| formula | case | method | remark | N_contacts/A for Zr(film)–O(electrode) [per nm²] | closest Zr(film)···O(electrode) contact [Å] | mean contact distance d(Zr_film–O_electrode) [Å] | N_contacts/A for Zr(film)–Ir(electrode) [per nm²] | closest Zr(film)···Ir(electrode) contact [Å] | mean contact distance d(Zr_film–Ir_electrode) [Å] |
|---|---|---|---|---|---|---|---|---|---|
| ferroelectric Pca2_1 Hf0.5Zr0.5O2(001) film sandwiched between O-terminated IrO2(100) electrodes under short-circuit conditions | 8 cation planes thick, ordered alloy, rutile IrO2 strained to fit the film, abrupt single-domain model, polarization counted from cubic fluorite, with 1 O added for each outermost cation at its top interface, polarized toward the top interface, at the interface that the polarization points toward | r2SCAN+rVV10 | not checked against measurements; the film reconstructed here | 1.3 | 2.25 | 2.25 | 6.3 | 3.24 | 3.54 |